DFT results

BiTeCl (P6₃mc, no. 186), two-dimensional structure, 3 layers / DFT (LDA) (remark: doubtful) / valence band maximum below the vacuum level: 4.71 eV
(112̄0) LiBC surface (P6₃/mmc, no. 194), 6.9 Å film / DFT-PBEsol / valence band maximum below the vacuum level: 4.55 eV
CsYMnBr6 (P312), (11-20) surface, 7.0 Å film / DFT-PBEsol / valence band maximum below the vacuum level: 6.50 eV
(112̄0) HgCaO₂ surface (R3̄m, no. 166), 3.6 Å film / DFT-r2SCAN / valence band maximum below the vacuum level: 5.79 eV
(100) Zn₂Hg₂CdSe₅ surface (Imm2, no. 44), 6.2 Å film / HISS / valence band maximum below the vacuum level: 5.98 eV
(100) GaAg₂BS₄ surface (I4̄, no. 82), 5.5 Å film / r2SCAN+rVV10 / valence band maximum below the vacuum level: 5.60 eV
P₂WO₈ (P3̄m1, no. 164), two-dimensional structure, 1 layer / DFT-r2SCAN / valence band maximum below the vacuum level: 10.07 eV
SrCrF6 (R-3m), (11-20) surface, 3.6 Å film / DFT-PBEsol / valence band maximum below the vacuum level: 6.74 eV